Calculated properties

## LiHTe (Ama2)
GGA-PBEsol results
hole mass (harmonic mean over directions): 0.566 m_e

## LiCd2GaS4 (I-42m)
SCAN results
hole mass (harmonic mean over directions): 0.514 m_e

## GaAlSe3 (Cc)
r2SCAN+D3(BJ) results
hole mass (harmonic mean over directions): 1.065 m_e

## Na4RaP2 (R-3m)
GGA-PBEsol results
hole mass (harmonic mean over directions): 0.796 m_e
shear modulus (Hill average): 19.00 GPa
Young's modulus (Hill average): 47.09 GPa
elastic constant C11: 63.07 GPa
elastic constant C12: 21.14 GPa